tetragonal La<sub>2</sub>Ni<sub>2</sub>I in I4/mmm was studied in DFT (r2SCAN), where its mass density equals 6.87 g/cc, its E<sub>compound</sub> − E<sub>competing</sub> phases equals 258 meV per atom, its cohesive energy of the solid equals 4.20 eV atom⁻¹ and its total DOS at the Fermi energy equals 0.57 per eV per atom.
rhombohedral Li<sub>4</sub>V<sub>3</sub>O<sub>8</sub> in R-3m was studied in r2SCAN+U, where its mass density equals 3.79 g/cc and its E<sub>compound</sub> − E<sub>competing</sub> phases equals 122 meV per atom.
LaBr2F in P63/mmc was studied in DFT (r2SCAN), where its mass density equals 4.68 g/cc, its E<sub>compound</sub> − E<sub>competing</sub> phases equals -6 meV per atom and its cohesive energy of the solid equals 4.92 eV atom⁻¹.
hexagonal LiBaBi in P6<sub>3</sub>/mmc was studied in r2SCAN+rVV10, where its mass density equals 5.92 g/cc, its E<sub>compound</sub> − E<sub>competing</sub> phases equals -70 meV per atom and its cohesive energy of the solid equals 3.16 eV atom⁻¹.
rhombohedral Ni<sub>5</sub>Al<sub>3</sub> in R-3m was studied in DFT (r2SCAN), where its mass density equals 6.85 g/cc, its cohesive energy of the solid equals 4.78 eV atom⁻¹ and its total DOS at the Fermi energy equals 0.57 per eV per atom. In experiments on Ni5Al3 (Cmmm), the density is 6.7 g/cm³.
rhombohedral Ac<sub>2</sub>NiMnO<sub>6</sub> in R-3 was studied in PBE+U, where its mass density equals 8.77 g/cc.
Within DFT (r2SCAN), monoclinic YAlB<sub>2</sub>O<sub>6</sub> in C2/c is found to have a mass density of 4.50 g/cc, an E<sub>compound</sub> − E<sub>competing</sub> phases of 49 meV per atom and a cohesive energy of the solid of 6.84 eV atom⁻¹.
tetragonal ScAg<sub>2</sub> in I4/mmm was studied in DFT (r2SCAN), where its mass density equals 7.78 g/cc, its E<sub>compound</sub> − E<sub>competing</sub> phases equals -70 meV per atom, its cohesive energy of the solid equals 3.55 eV atom⁻¹ and its total DOS at the Fermi energy equals 0.37 per eV per atom.
Within r2SCAN+rVV10, Nd(OH)3 in P63/m is found to have a mass density of 4.91 g/cc and an E<sub>compound</sub> − E<sub>competing</sub> phases of -62 meV per atom. When it is measured, the density is 4.95 g/cm³.
orthorhombic FeTiO<sub>3</sub>Br in Pmm2 was studied in r2SCAN+U+rVV10, where its mass density equals 4.40 g/cc and its E<sub>compound</sub> − E<sub>competing</sub> phases equals 114 meV per atom.
Within DFT (r2SCAN), cubic Ta<sub>2</sub>ReCo in Fm-3m (spin polarization neglected) is found to have a mass density of 16.53 g/cc, a cohesive energy of the solid of 7.21 eV atom⁻¹ and a total DOS at the Fermi energy of 1.32 per eV per atom.
Within DFT (r2SCAN), tetragonal SrNi<sub>2</sub>As<sub>2</sub> in P4/nmm is found to have a mass density of 6.85 g/cc, an E<sub>compound</sub> − E<sub>competing</sub> phases of 27 meV per atom, a cohesive energy of the solid of 4.07 eV atom⁻¹ and a total DOS at the Fermi energy of 0.65 per eV per atom.